[PET-OMat-S (machine-learned potential)] Si4GeSn3 (space group #8), under biaxial strain of +1.2% in the (001) plane: V/N = 26.6 Å^3/atom